First-principles data

Within PBEsol + Landauer transport, B guest atoms at the symmetric (10-12)[1-210] tilt boundary of hcp Ru (interstitial site, solute coverage 5.84 atoms/nm²) (remark: the same calculation in r2SCAN missed its lab check on pure metals' clean boundaries; the solute changed the boundary's structure; may not be converged) is found to have a specific resistance added to the clean boundary's of 0.016 fΩ m², a specific resistance of 0.560 fΩ m², a mean electron reflection probability of 49.3 % and a Landauer conductance per area of 0.8791 ×10¹⁵ S/m².
O at the Σ19 (116)[1-10] symmetric tilt grain boundary in bcc Mo (interstitial, 3.27 solute atoms per nm²) was studied in PBEsol + Landauer transport (remark: the same calculation in r2SCAN missed its lab check on pure metals' clean boundaries; may not be converged), where its specific resistance added to the clean boundary's equals 0.187 fΩ m², its specific resistance equals 1.01 fΩ m², its mean electron reflection probability equals 56.2 % and its Landauer conductance per area equals 0.5582 ×10¹⁵ S/m².
Within PBEsol + Landauer transport, Cl at the Σ11 [1-10] symmetric tilt grain boundary with (113) boundary plane in fcc Cu (occupying Cu lattice sites, 3.14 solutes per nm²) (remark: the same calculation in r2SCAN missed its lab check on pure metals' clean boundaries; may not be converged) is found to have a specific resistance added to the clean boundary's of 0.435 fΩ m², a specific resistance of 0.500 fΩ m², a mean electron reflection probability of 36.2 % and a Landauer conductance per area of 0.7245 ×10¹⁵ S/m².
Within r²SCAN + Landauer transport, O_i at the Σ5 (310)[001] STGB in RuAl (CsCl type) (3.55 solutes per nm² of boundary) (remark: this method missed its lab check on pure metals' clean boundaries; may not be converged) is found to have a specific resistance added to the clean boundary's of 0.58 fΩ m², a specific resistance of 2.96 fΩ m², a mean electron reflection probability of 79.5 % and a Landauer conductance per area of 0.2682 ×10¹⁵ S/m².
Σ3 (112)[1-10] symmetric tilt grain boundary of CsCl-structured NiAl with substitutional Mo on Al sites (4.98 solutes per nm² of boundary) was studied in LAK + Landauer transport (remark: the same calculation in r2SCAN missed its lab check on pure metals' clean boundaries; may not be converged), where its specific resistance added to the clean boundary's equals 0.978 fΩ m², its specific resistance equals 1.28 fΩ m², its mean electron reflection probability equals 57.3 % and its Landauer conductance per area equals 0.4461 ×10¹⁵ S/m².
Within r²SCAN + Landauer transport, the Mn-doped Σ3 (111)[1-10] coherent twin grain boundary of fcc Rh (occupying Rh lattice sites, 3.2 solutes per nm²) (remark: this method missed its lab check on pure metals' clean boundaries; what a magnetic solute adds depends strongly on the functional; may not be converged) is found to have a specific resistance added to the clean boundary's of 0.156 fΩ m², a specific resistance of 0.229 fΩ m², a mean electron reflection probability of 33.7 % and a Landauer conductance per area of 1.468 ×10¹⁵ S/m².